- BN, N primary knock-on atom (PKA), hexagonal BN structure, bonded to 3 B, 192-atom cell at 0 K, at r2SCAN+rVV10's lattice: r2SCAN molecular dynamics (remark: not checked against measurements) average threshold displacement energy for any permanent damage, averaged over 6 random recoil directions 25.7 eV, minimum Ed over 10 tried directions, any surviving damage 23.7 eV, mean TDE for producing a Frenkel pair of any atom, not only the struck one, over 6 random directions 25.7 eV, minimum threshold displacement energy, TDE, to create a Frenkel pair (struck atom or another) over 10 recoil directions 23.7 eV